Calculated properties

single antimony adatom at the B-type step edge, with its triangular microfacet, on palladium (111)
functional: r2SCAN+rVV10
remark: this method missed its lab check on barriers; the program warned about an electronic state; the slab's magnetism may be an artefact
activation energy for hopping down over the step edge, starting at the upper edge: 0.822 eV
EES (hopping), descent saddle relative to terrace saddle: 0.871 eV

isolated Cu adatom at an Sb-alloyed B-type step edge on Cu(111) (Sb in alternate edge sites)
functional: RPBE
remark: the same calculation in r2SCAN+rVV10 missed its lab check on barriers; the adatom is metastable, as it's lower once it enters or rearranges the surface; it may sink or react before it hops; the added element's arrangement is assumed
activation energy for hopping down over the step edge, starting at the upper edge: 0.783 eV
EES (hopping), descent saddle relative to terrace saddle: 0.699 eV